DFT results

hexagonal TiSiC$_2$ in P6$_3$mc; DFT (LDA); m$_e$*: 0.65 m_e
tetragonal WO$_3$ in P4/nmm; WC; minimum optical phonon frequency ω$_{min}$ at the Γ point (imaginary modes negative): -151.7 cm^-1